Simulation summary

DFT-HSE06 gives a Si dangling bond (backed by two O and one Si) with added OH near the interface of SiO2 on Si0.75Ge0.25(110) strained to Si (1.4 Å into the amorphous SiO2 from interface 1) (remark: one site in one model; the site was built around H, so may be tight; a lower structure may be missing; not checked against measurements) a binding energy (positive if bound) relative to a free OH radical (charge 0 before and after) of 5.37 eV, a binding energy (positive if bound) relative to a free OH radical (Fermi level at the VBM of Si0.75Ge0.25) of 5.03 eV, a binding energy (positive if bound) relative to a free OH radical (Fermi level at mid-gap of Si0.75Ge0.25) of 5.37 eV and a binding energy (positive if bound) relative to a free OH radical (Fermi level at the CBM of Si0.75Ge0.25) of 5.37 eV.
r²SCAN-D4//ωB97X-D3(BJ) gives the gas-phase dissociative ionization e⁻ + GaMe3(CO) → GaMe2(CO)⁺ + CH3 + 2 e⁻ (remark: not checked against measurements) a thermochemical threshold energy at 0 K of 8.72 eV.
DD-r²SCAN gives oxygen at an interstitial site next to hydrogen at an interstitial site in β-Si₃N₄ (μ_tot(q = 0) = 1 μB, μ_tot(q = -1) = 0 μB, q = 0 in a metastable atomic configuration) (remark: one charge is never the lowest (negative U); such values missed their lab check) a vertical emission energy if radiative (electron capture at charge 0) of 3.77 eV and a vertical photoionization energy (hole release from charge 0) of 3.18 eV.
transition-state theory on optB88-vdW//r²SCAN+rVV10 (no better than guessing on published processes) predicts that the initial uptake of tricarbonyl(trimethylenemethane)ruthenium after the inhibitor butanal (100 Pa; a full layer wherever it stays) on bare Ru(0001) versus amorphous TiO2 with 4.1 OH per nm² (precursor at 10 Pa) (remark: r2SCAN+rVV10 missed its lab check on sticking probabilities; first steps on ideal surfaces, not a film's selectivity; one patch of a glass that a learned potential made; the limits are for a further step that takes 1 s or no time; this approach missed its lab check on selectivity; uptake on Ru(0001) may be too high; uptake on TiO2 is rough) has a lower limit of log10 of the uptake rate on Ru(0001) over that on TiO2 (350 °C) of -1.8 and a upper limit of log10 of the uptake rate on Ru(0001) over that on TiO2 (350 °C) of 0.2.
rev-vdW-DF2 predicts that an adlayer of Al(CH3) on Mo(321) (1.11 nm² cell) has a work function (5.4 per nm²) of 4.31 eV, a mean Bader charge per adsorbate (5.4 per nm²) of 0.31 e, a work function (8.1 per nm²) of 4.22 eV, a mean Bader charge per adsorbate (8.1 per nm²) of 0.28 e, a work function (9.0 per nm²) of 4.22 eV and a mean Bader charge per adsorbate (9.0 per nm²) of 0.30 e.
r²SCAN+rVV10 predicts that the reaction BH3(g) + Cl* → BH2* + HCl(g) (exchange with a surface group; the two bonds swap partners) at a surface Ge atom next to Si on chlorine-terminated Si(001)-2×1 surface (lateral cell size 2.36 nm²) (remark: not checked against measurements) has an activation barrier (from the adsorbed state) of 1.75 eV, a transition-state energy (relative to the separated reactants) of 1.43 eV, a reverse barrier (from the adsorbed products) of 1.49 eV and an overall barrier (largest rise from any state to a later one, desorption included) of 1.75 eV.
DFT-r2SCAN predicts that polar orthorhombic (Pca21) ZrO₂ with Sr on 3.12% of the cation sites and compensating vacancies on 1.56% of the O sites (biaxially strained (0%) (111) film, one Zr₃₁SrO₆₃ special quasi-random supercell, monodomain state, direction 1 the long axis and direction 3 the polar axis, with P measured from fluorite) (remark: not checked against measurements) has a piezoelectric constant d33,f of a clamped film (along its normal) of -3.11 pm/V.
B2GP-PLYP-D3(BJ)//ωB97X-D3(BJ) gives the O₂⁻ + O dissociation channel of electron attachment to an isolated O₃ molecule (parent molecule: ozone) (remark: not checked against measurements) a thermochemical threshold energy at 0 K of -0.17 eV.
r²SCAN+rVV10 predicts that an O dangling bond (backed by two Hf) near the interface of amorphous HfO2 on monolayer WS2 (1.4 Å into the amorphous HfO2 from interface 2) (remark: one site in one model; shallow levels aren't counted) has a stable charge across the gap of monolayer WS2 of -1 e.
DFT (LDA) gives polar orthorhombic (Pca21) HfO₂ with Gd on 6.25% of the cation sites and compensating vacancies on 1.56% of the O sites ((111)-oriented film at -2% biaxial strain, single Hf₃₀Gd₂O₆₃ special quasirandom structure) (remark: not checked against measurements) a lattice constant a of 5.150 Å, a lattice constant b of 4.962 Å and a lattice constant c of 5.009 Å.
DFT-HSE06 gives an O vacancy near the interface of amorphous SiO2 on amorphous InGaZnO4 (1.2 Å into the amorphous InGaZnO4 from interface 2, at a site bonded to 3 In) (remark: one site in one model; a metastable level; the glass itself may hold the carrier; includes a wider rearrangement of the stack; not converged with the cell's size; a lower structure may be missing; this method missed its lab check) a transition level above valence band of amorphous InGaZnO4 (+2/+1) of 2.47 eV, a transition level below conduction band of amorphous InGaZnO4 (+2/+1) of 0.15 eV, a transition level above valence band of amorphous SiO2 (+2/+1) of 3.63 eV and a transition level below conduction band of amorphous SiO2 (+2/+1) of 3.84 eV.
r²SCAN-D4/SMD//B3LYP-D4 predicts that the aqueous cleavage of the Ge-Ge bond of GeF3-GeH3 (a cluster model of germanium) by OH⁻ (3 further explicit waters, etchant at 1 mol/L, associative path) (remark: this method missed its lab check) has a Gibbs energy of the reactant complex relative to the separated reactants (25 °C) of 31.5 kJ/mol, a Gibbs energy of the intermediate relative to the separated reactants (adduct, 25 °C) of -65.1 kJ/mol, a Gibbs energy of the second transition state relative to the separated reactants (Ge-O forms, Ge-Ge breaks and H transfer, 25 °C) of 60.1 kJ/mol and a Gibbs energy of the product complex relative to the separated reactants (25 °C) of -74.6 kJ/mol.
DFT (LDA) gives anti-aligned bilayer HfSe₂ under interlayer sliding (initial stacking AbC AcB, final stacking AbC BaC) (stacking order: bottom → top, anions: uppercase) (remark: the same calculation in r2SCAN+rVV10 missed its lab check) a width of a shear domain wall (Frenkel-Kontorova model) of 4.54 nm.
RPBE//r²SCAN+rVV10 gives the reaction Mg* + 2 F* + 2 Al(CH3)3(g) → Mg vacancy + Mg(CH3)2(g) + 2 AlF(CH3)2(g) at a top Mg atom (originally bonded to 5 F) on MgF₂ (110) (A = 1.58 nm² per surface cell) (remark: r2SCAN+rVV10 missed its lab check on which materials etch) an overall reaction energy per atom removed of 4.30 eV.
LAK on r²SCAN geometries gives an O atom (bonded to 1 Ga and 3 Zn at 1.84 to 2.49 Å) in amorphous mixed oxide of indium, gallium and zinc in the atomic proportions 2:1:1 (pristine, quenched model 3) (remark: such values missed their lab check; a learned potential made the glass) a quadrupole coupling C_Q of ¹⁷O of 4.06 MHz.
r²SCAN on r²SCAN+rVV10 geometries predicts that the reaction Zr-O + NH3 → Zr-NH2 + H-O of one molecule with one Zr-O bond in non-crystalline ZrO₂ (at one 2.18 Å bond picked for a low product, with the attacked Zr bonded to 6 O, and the leaving O to 4 Zr at angles of 100°, 103° and 106° to the bond) (remark: not checked against measurements; a learned potential made the glass; other bonds change too; the search is unsure in glasses with a metal) has an energy of the molecule beside the bond before it reacts (relative to the free gas and the empty glass) of 0.23 eV.
binary-encounter-Bethe (BEB) theory on Hartree-Fock orbitals with an ωB97M-V threshold gives gaseous Cu(acac)(CO) (name: (acetylacetonato)(carbonyl)copper) (remark: not checked against measurements; Hartree-Fock's electronic state may differ from DFT's) an electron-impact ionization rate coefficient (Maxwellian electrons, kT = 2 eV) of 4.4e-16 m³/s, an electron-impact ionization rate coefficient (Maxwellian electrons, kT = 3 eV) of 3e-15 m³/s, an electron-impact ionization rate coefficient (Maxwellian electrons, kT = 5 eV) of 1.9e-14 m³/s and an electron-impact ionization rate coefficient (Maxwellian electrons, kT = 10 eV) of 1e-13 m³/s.
harmonic transition-state theory on rev-vdW-DF2 gives the reaction Al(Cp)* → Al* + (Cp)* on Al-terminated Al3Ta(110) (remark: this method missed its lab check on barriers) a log10 of the forward rate constant in s⁻¹ (200 °C) of 9.1, a log10 of the forward rate constant in s⁻¹ (300 °C) of 9.8, a log10 of the forward rate constant in s⁻¹ (400 °C) of 10.3, a log10 of the backward rate constant in s⁻¹ (300 °C, per site at unit coverages) of 8.2 and a log10 of the reaction probability per collision from the gas (300 °C) of 0.0.
ωB97M-V//ωB97X-D3(BJ) gives gaseous SiH3N (remark: not checked against measurements) an adiabatic ionization energy (the cation is rearranged) of 6.96 eV.
ωB97M-V//ωB97X-D3(BJ) gives the gas-phase dissociation HfCl3(StBu) → HfCl3 + StBu (remark: not checked against measurements) a bond dissociation energy at 0 K of 3.96 eV.
transition-state theory on ωB97M-V//r²SCAN+rVV10 gives tetrakis(dimethylamido)hafnium adsorbed on a full inhibitor layer of aniline (bound by aniline + OH* → C6H6N* + H2O; 4.5 per nm²), less one molecule per cell, on amorphous Al2O3 with 7.2 OH per nm² (1.11 nm² cell) (remark: not checked against measurements; one patch of a glass that a learned potential made; the slab has a lower form; with estimated vibrations) a Arrhenius activation energy of molecular desorption (250 °C) of 0.73 eV, a log10 of the rate constant of molecular desorption in s⁻¹ (150 °C) of 10.4 and a log10 of the rate constant of molecular desorption in s⁻¹ (250 °C) of 12.0.
LAK on r²SCAN geometries gives an O atom (bonded to 2 In and 2 Zn at 1.94 to 2.23 Å) in amorphous mixed oxide of indium, gallium and zinc in the atomic proportions 2:1:2 (pristine, quenched model 4) (remark: such values missed their lab check; a learned potential made the glass) a quadrupole coupling C_Q of ¹⁷O of 1.52 MHz.
LAK ΔSCF on r²SCAN geometries predicts that an In atom (with a share of the trapped electrons; neighbours O at 2.15 and 2.28 Å; nearest metal In at 3.42 Å; 3.87 Å from the defect) at an O vacancy holding one H (charge -1; as H on metal; the missing O was bonded to 1 Ga and 2 Zn; nearest metals Ga at 1.8 Å, Zn at 2.3 Å, Zn at 2.7 Å, In at 3.1 Å and Ga at 3.8 Å) in low-density a-InGaZnO₄ (ρ = 4.75 g/cm³) (remark: not checked against measurements; a learned potential made the glass; metals trap two of the electrons, and in HSE06 such forms are almost never as stable as charge +1; without the cell's charged background, about 0.2 eV higher per unit of positive charge) has a core-level In 3d binding-energy shift (relative to its element's mean in the defect-free film) of -0.28 eV.
PBE0-D3(BJ)//ωB97X-D3(BJ) gives dissociative attachment of a free electron to an isolated AlBr molecule producing Al and Br⁻ (remark: not checked against measurements) a thermochemical threshold energy at 0 K of 1.19 eV.
ωB97M-V//ωB97X-D3(BJ) gives the gas-phase dissociation 1-C4F8⁻ → CF2CFCF2CF2 + F⁻ (parent molecule: octafluoro-1-butene) (remark: not checked against measurements) a dissociation energy at 0 K of 2.43 eV.
r²SCAN+rVV10 predicts that a short-circuited TiN(111)/Al₀.₆₇Sc₀.₃₃N(0001)/TiN(111) capacitor with a wurtzite film and Ti-terminated electrodes (ferroelectric: 6 cation layers, single domain, ordering: zigzag minority-cation chains, electrodes: rock-salt TiN strained to the ferroelectric, interfaces: abrupt) (remark: this method missed its lab check; the electrode is strained by up to 5.6%; the film is so thin that its interfaces distort its middle; includes any change in the interface's bonding) has a change in the electron barrier on polarization switching (pointing away from the electrode minus toward it) of -1.38 eV, a change in the electron barrier on polarization switching (pointing away from the electrode minus toward it, scaled to a thick film) of -1.24 eV and an effective screening length of -0.052 Å.
Experiment gives ZnO (P63mc) a formation enthalpy of -348.28 kJ/mol (zincite, 298 K). optB88-vdW//rev-vdW-DF2 predicts that wurtzite ZnO (remark: not checked against measurements; has imaginary modes) has an energy of formation of -1.62 eV per atom.
optB88-vdW//rev-vdW-DF2 gives COH* on Si-terminated TaSi₂(101̄2) (remark: the same calculation in rev-vdW-DF2 missed its lab check) a formation energy (against CH4(g), H2O(g) and H2(g)) of 1.71 eV.
HSE06 on r²SCAN geometries gives an In atom (bonded to 5 O; 3.19 Å from the defect) at interstitial H (charge +1; as a hydroxyl; nearest metals Zn at 2.2 Å, In at 2.6 Å, In at 2.7 Å, In at 2.8 Å and In at 2.9 Å) in amorphous In-Ga-Zn oxide (In:Ga:Zn = 10:1:1) (remark: such values missed their lab check, which had only other elements; a learned potential made the glass) a quadrupole coupling C_Q of ¹¹⁵In of -343 MHz.
ωB97M-V/SMD//B3LYP-D4 gives the solution-phase reaction HCl + Ga(OH)₂(NH₂)(H₂O) → NH₃ + GaCl(OH)₂(H₂O) (solvent: water) (in pure water, 1 M undissociated molecules, continuum solvation only) (remark: checked against only a few measurements) a Gibbs energy of reaction at 25 °C of -24.9 kJ/mol and an electronic energy of reaction of -28.1 kJ/mol.
rev-vdW-DF2 gives an ordered monolayer of the phosphonic acid C4H11O3P (R-PO(OH)2 → RPO3H* + H*, R = butyl, H* on a surface anion) on bare m-HfO₂(1̄11) surface (Γ = 2.29 molecules nm⁻², 1/cell) (remark: this kind of calculation missed its lab check; protons moved, so the layer isn't quite the equation's product) a monolayer thickness (from the uncoated surface's top atom to the molecules', not counting H) of 3.6 Å.
DFT-PBEsol gives the band of the umbrella of CH3 bonded to N (4 modes per cell) at the reacting site after the step Si-H* + HfCp(NMe2)3 → Si-Hf(C5H5)(NMe2)2* + HNMe2 on Si(100)-(2×1) with the dangling bond of each dimer atom saturated by H (A_cell = 1.2 nm²) (remark: the product may have lower forms) a harmonic wavenumber (intensity-weighted mean) of 1366 cm-1.